Calculated properties

transition-state theory on ωB97M-V//r²SCAN+rVV10 run on amorphous SiO2 film surface with an areal OH density of 4.1/nm², reaction O-H* + CoCp(CO)2 → O-Co(CO)2* + CpH (CoCp(CO)2 = dicarbonyl(cyclopentadienyl)cobalt), 1.45 nm² cell, gas at 10 Pa (remark: r2SCAN+rVV10 missed its lab check on sticking probabilities; a lower path may exist; one patch of a glass that a learned potential made; other bonds change too; the slab has a lower form) finished: Arrhenius activation energy of the reaction from the adsorbed state (250 °C) = 1.95 eV, log10 of the rate constant of the reaction from the adsorbed state in s⁻¹ (250 °C) = -5.7, log10 of the reverse rate constant in s⁻¹ (250 °C) = 4.2, log10 of the reaction probability per collision (250 °C) = -14.7
transition-state theory on r²SCAN+rVV10 run on amorphous Si3N4 with 4.3 NH2 and 4.3 NH per nm², reaction [C5H9O2]* + MoO2Cl2 → Cl* + [C5H9O2]MoO2Cl at a full inhibitor layer of pivalic acid (bound by tBuCOOH + NH2* → C5H9O2* + NH3; 3.4 per nm²), 1.16 nm² cell, gas at 10 Pa (remark: not checked against measurements; a higher saddle may lie on the way; an unconfirmed saddle; its edge-sharing tetrahedra may be unusually reactive; one patch of a glass that a learned potential made; the slab has a lower form; with estimated vibrations) finished: Arrhenius activation energy of the reaction from the adsorbed state (400 °C) = 2.30 eV, log10 of the prefactor of the reaction from the adsorbed state in s⁻¹ (400 °C) = 12.4, log10 of the rate constant of the reaction from the adsorbed state in s⁻¹ (400 °C) = -4.9, log10 of the reaction probability per collision (400 °C) = -19.8